First-principles data

Compound & Symmetry & System & Functional & Remark & Effective formation energy at low temperature (stoichiometric crystal) [eV] \\
\hline
Al$_{3}$Lu & Pm$\bar{3}$m, cubic & added Lu atom, having replaced one Al by kick-out, that Al pushed off its site & RPBE + dilute-defect thermodynamics & not checked against measurements & 3.32 \\
TiSi & Pnma, orthorhombic & added Ti atom, having replaced one Si by kick-out, that Si pushed off its site & RPBE + dilute-defect thermodynamics & not checked against measurements; it's magnetic in only some functionals & 5.54 \\